Calculated properties

Crystal; System; Method; Remark; Result
gas-phase reaction GaBr3 + HF → GaFBr2 + HBr; -; transition-state theory on r²SCAN-D4//PBE0-D3(BJ); "not checked against measurements; the saddle lies below the separated products; the barrier from the reactants' complex may be much higher"; "log10 of the rate per molecule in s⁻¹ under 100 Pa of the co-reactant (200 °C) 2.4; log10 of the rate per molecule in s⁻¹ under 100 Pa of the co-reactant (300 °C) 2.6; log10 of the rate per molecule in s⁻¹ under 100 Pa of the co-reactant (400 °C) 2.7"
gas-phase reaction Pt(acac)2 + HF → PtF(acac) + Hacac; acac: acetylacetonato; transition-state theory on ωB97M(2)//PBE0-D3(BJ); "not checked against measurements; the saddle lies below the separated products; a lower saddle may have been missed; the barrier from the reactants' complex may be much higher"; "log10 of the rate per molecule in s⁻¹ under 100 Pa of the co-reactant (200 °C) -11.9; log10 of the rate per molecule in s⁻¹ under 100 Pa of the co-reactant (300 °C) -7.9; log10 of the rate per molecule in s⁻¹ under 100 Pa of the co-reactant (400 °C) -5.1"
gas-phase reaction SiMeCl3 + HF → SiFCl3 + CH4; -; transition-state theory on r²SCAN-D4//PBE0-D3(BJ); "not checked against measurements; the barrier from the reactants' complex may be much higher"; "log10 of the rate per molecule in s⁻¹ under 100 Pa of the co-reactant (200 °C) -14.3; log10 of the rate per molecule in s⁻¹ under 100 Pa of the co-reactant (300 °C) -11.3; log10 of the rate per molecule in s⁻¹ under 100 Pa of the co-reactant (400 °C) -9.3"
gas-phase reaction Ta(NtBu)(NEt2)3 + NH3 → Ta(NtBu)(NH2)(NEt2)2 + HNEt2; -; transition-state theory on r²SCAN-D4//PBE0-D3(BJ); "not checked against measurements; the barrier from the reactants' complex may be much higher"; "log10 of the rate per molecule in s⁻¹ under 100 Pa of the co-reactant (200 °C) -2.0; log10 of the rate per molecule in s⁻¹ under 100 Pa of the co-reactant (300 °C) -1.4; log10 of the rate per molecule in s⁻¹ under 100 Pa of the co-reactant (400 °C) -0.9"
gas-phase reaction Ni(MeCp)2 + H2O → Ni(MeCp)(OH) + MeCpH; -; transition-state theory on ωB97M-V//PBE0-D3(BJ); "not checked against measurements; the barrier from the reactants' complex may be much higher"; "log10 of the rate per molecule in s⁻¹ under 100 Pa of the co-reactant (200 °C) -8.9; log10 of the rate per molecule in s⁻¹ under 100 Pa of the co-reactant (300 °C) -6.9; log10 of the rate per molecule in s⁻¹ under 100 Pa of the co-reactant (400 °C) -5.5"
gas-phase reaction SiBr4 + HF → SiFBr3 + HBr; -; transition-state theory on PBE0-D3(BJ); "not checked against measurements; the barrier from the reactants' complex may be much higher"; "log10 of the rate per molecule in s⁻¹ under 100 Pa of the co-reactant (200 °C) -9.8; log10 of the rate per molecule in s⁻¹ under 100 Pa of the co-reactant (300 °C) -7.4; log10 of the rate per molecule in s⁻¹ under 100 Pa of the co-reactant (400 °C) -5.8"
gas-phase reaction ZnMe2 + HF → ZnMeF + CH4; -; transition-state theory on r²SCAN-D4//PBE0-D3(BJ); "not checked against measurements; the barrier from the reactants' complex may be much higher"; "log10 of the rate per molecule in s⁻¹ under 100 Pa of the co-reactant (200 °C) 1.6; log10 of the rate per molecule in s⁻¹ under 100 Pa of the co-reactant (300 °C) 2.0; log10 of the rate per molecule in s⁻¹ under 100 Pa of the co-reactant (400 °C) 2.3"
gas-phase reaction Si2H6 + NH3 → SiH3(NH2) + SiH4; -; transition-state theory on PBE0-D3(BJ); "not checked against measurements; the barrier from the reactants' complex may be much higher"; "log10 of the rate per molecule in s⁻¹ under 100 Pa of the co-reactant (200 °C) -12.9; log10 of the rate per molecule in s⁻¹ under 100 Pa of the co-reactant (300 °C) -10.1; log10 of the rate per molecule in s⁻¹ under 100 Pa of the co-reactant (400 °C) -8.0"
gas-phase reaction MnCp2 + H2O → MnCp(OH) + CpH; -; transition-state theory on r²SCAN-D4//PBE0-D3(BJ); "not checked against measurements; the saddle lies below the separated products; a ground state's spin is unsure; the barrier from the reactants' complex may be much higher"; "log10 of the rate per molecule in s⁻¹ under 100 Pa of the co-reactant (200 °C) 0.4; log10 of the rate per molecule in s⁻¹ under 100 Pa of the co-reactant (300 °C) 0.8; log10 of the rate per molecule in s⁻¹ under 100 Pa of the co-reactant (400 °C) 1.0"
gas-phase reaction TiBr4 + NH3 → TiBr3(NH2) + HBr; -; transition-state theory on ωB97M-V//PBE0-D3(BJ); "not checked against measurements; the barrier from the reactants' complex may be much higher"; "log10 of the rate per molecule in s⁻¹ under 100 Pa of the co-reactant (200 °C) -5.8; log10 of the rate per molecule in s⁻¹ under 100 Pa of the co-reactant (300 °C) -4.2; log10 of the rate per molecule in s⁻¹ under 100 Pa of the co-reactant (400 °C) -3.0"
gas-phase reaction MgCp2 + HF → MgCpF + CpH; -; transition-state theory on CCSD(T)//PBE0-D3(BJ); "not checked against measurements; the reactants first form a complex; the barrier from the reactants' complex may be much higher"; "log10 of the rate per molecule in s⁻¹ under 100 Pa of the co-reactant (200 °C) 5.0; log10 of the rate per molecule in s⁻¹ under 100 Pa of the co-reactant (300 °C) 4.7; log10 of the rate per molecule in s⁻¹ under 100 Pa of the co-reactant (400 °C) 4.5"
the gas-phase reaction Hf(NEtMe)4 + NH3 → Hf(NH2)(NEtMe)3 + HNEtMe; -; transition-state theory on PBE0-D3(BJ); "not checked against measurements; the saddle lies below the separated products; the barrier from the reactants' complex may be much higher"; "log10 of the rate per molecule in s⁻¹ under 100 Pa of the co-reactant (200 °C) 0.9; log10 of the rate per molecule in s⁻¹ under 100 Pa of the co-reactant (300 °C) 1.1; log10 of the rate per molecule in s⁻¹ under 100 Pa of the co-reactant (400 °C) 1.3"
gas-phase reaction Ir(Me-amd)(chd) + H2 → IrH(chd) + HMe-amd; Me-amd: N,N'-dimethylacetamidinato, chd: 1,3-cyclohexadiene; transition-state theory on ωB97M-V//PBE0-D3(BJ); "not checked against measurements; the saddle lies below the separated products; oxidative addition wasn't searched"; "log10 of the rate per molecule in s⁻¹ under 100 Pa of the co-reactant (200 °C) -4.8; log10 of the rate per molecule in s⁻¹ under 100 Pa of the co-reactant (300 °C) -2.1; log10 of the rate per molecule in s⁻¹ under 100 Pa of the co-reactant (400 °C) -0.9"
gas-phase reaction Ir(iPr-amd)(CO)2 + H2 → IrH(CO)2 + HiPr-amd; iPr-amd: N,N'-diisopropylacetamidinato; transition-state theory on ωB97M-V//PBE0-D3(BJ); "not checked against measurements; the saddle lies below the separated products; oxidative addition wasn't searched"; "log10 of the rate per molecule in s⁻¹ under 100 Pa of the co-reactant (200 °C) -8.8; log10 of the rate per molecule in s⁻¹ under 100 Pa of the co-reactant (300 °C) -5.8; log10 of the rate per molecule in s⁻¹ under 100 Pa of the co-reactant (400 °C) -4.4"
gas-phase reaction V(NEt2)4 + NH3 → V(NH2)(NEt2)3 + HNEt2; -; transition-state theory on r²SCAN-D4//PBE0-D3(BJ); "not checked against measurements; the barrier from the reactants' complex may be much higher"; "log10 of the rate per molecule in s⁻¹ under 100 Pa of the co-reactant (200 °C) -6.8; log10 of the rate per molecule in s⁻¹ under 100 Pa of the co-reactant (300 °C) -5.3; log10 of the rate per molecule in s⁻¹ under 100 Pa of the co-reactant (400 °C) -4.3"
gas-phase reaction Ta(NtBu)(NEtMe)3 + H2 → Ta(NtBu)H(NEtMe)2 + HNEtMe; -; transition-state theory on PBE0-D3(BJ); not checked against measurements; "log10 of the rate per molecule in s⁻¹ under 100 Pa of the co-reactant (200 °C) -6.7; log10 of the rate per molecule in s⁻¹ under 100 Pa of the co-reactant (300 °C) -4.9; log10 of the rate per molecule in s⁻¹ under 100 Pa of the co-reactant (400 °C) -3.6"
gas-phase reaction AlH3(NMe3) + NH3 → AlH2(NH2)(NMe3) + H2; -; transition-state theory on ωB97M(2)//PBE0-D3(BJ); "not checked against measurements; the barrier from the reactants' complex may be much higher"; "log10 of the rate per molecule in s⁻¹ under 100 Pa of the co-reactant (200 °C) -6.0; log10 of the rate per molecule in s⁻¹ under 100 Pa of the co-reactant (300 °C) -4.5; log10 of the rate per molecule in s⁻¹ under 100 Pa of the co-reactant (400 °C) -3.3"
gas-phase reaction TeCl2 + H2O → TeCl(OH) + HCl; -; transition-state theory on ωB97M-V//PBE0-D3(BJ); "not checked against measurements; the barrier from the reactants' complex may be much higher"; "log10 of the rate per molecule in s⁻¹ under 100 Pa of the co-reactant (200 °C) -3.5; log10 of the rate per molecule in s⁻¹ under 100 Pa of the co-reactant (300 °C) -2.4; log10 of the rate per molecule in s⁻¹ under 100 Pa of the co-reactant (400 °C) -1.6"
the gas-phase reaction ZrBr4 + H2S → ZrBr3(SH) + HBr; -; transition-state theory on CCSD(T)//PBE0-D3(BJ); "not checked against measurements; the barrier from the reactants' complex may be much higher"; "log10 of the rate per molecule in s⁻¹ under 100 Pa of the co-reactant (200 °C) -4.4; log10 of the rate per molecule in s⁻¹ under 100 Pa of the co-reactant (300 °C) -3.1; log10 of the rate per molecule in s⁻¹ under 100 Pa of the co-reactant (400 °C) -2.1"
gas-phase reaction Rh(allyl)(C2H4)2 + H2 → RhH(C2H4)2 + propene; -; transition-state theory on r²SCAN-D4//PBE0-D3(BJ); "not checked against measurements; the saddle lies below the separated products; oxidative addition wasn't searched"; "log10 of the rate per molecule in s⁻¹ under 100 Pa of the co-reactant (200 °C) -0.6; log10 of the rate per molecule in s⁻¹ under 100 Pa of the co-reactant (300 °C) 0.1; log10 of the rate per molecule in s⁻¹ under 100 Pa of the co-reactant (400 °C) 0.6"
gas-phase reaction SiEt4 + HF → SiEt3F + C2H6; -; transition-state theory on PBE0-D3(BJ); "not checked against measurements; the barrier from the reactants' complex may be much higher"; "log10 of the rate per molecule in s⁻¹ under 100 Pa of the co-reactant (200 °C) -12.9; log10 of the rate per molecule in s⁻¹ under 100 Pa of the co-reactant (300 °C) -10.1; log10 of the rate per molecule in s⁻¹ under 100 Pa of the co-reactant (400 °C) -8.2"
the gas-phase reaction Ir(hfac)(CO)2 + H2 → IrH(CO)2 + Hhfac; hfac: hexafluoroacetylacetonato; transition-state theory on PBE0-D3(BJ)//ωB97M-V; "not checked against measurements; the saddle lies below the separated products; oxidative addition wasn't searched"; "log10 of the rate per molecule in s⁻¹ under 100 Pa of the co-reactant (200 °C) -8.2; log10 of the rate per molecule in s⁻¹ under 100 Pa of the co-reactant (300 °C) -4.8; log10 of the rate per molecule in s⁻¹ under 100 Pa of the co-reactant (400 °C) -2.7"
gas-phase reaction La(Me-amd)3 + H2O → La(OH)(Me-amd)2 + HMe-amd; Me-amd: N,N'-dimethylacetamidinato; transition-state theory on r²SCAN-D4//PBE0-D3(BJ); "not checked against measurements; the saddle lies below the separated products; the reactants first form a complex; the barrier from the reactants' complex may be much higher; at the collision or kT/h limit"; log10 of the rate per molecule in s⁻¹ under 100 Pa of the co-reactant (200 °C) 7.0
gas-phase reaction SnI4 + H2S → SnI3(SH) + HI; -; transition-state theory on r²SCAN-D4//PBE0-D3(BJ); "not checked against measurements; the barrier from the reactants' complex may be much higher"; "log10 of the rate per molecule in s⁻¹ under 100 Pa of the co-reactant (200 °C) -5.6; log10 of the rate per molecule in s⁻¹ under 100 Pa of the co-reactant (300 °C) -4.0; log10 of the rate per molecule in s⁻¹ under 100 Pa of the co-reactant (400 °C) -2.9"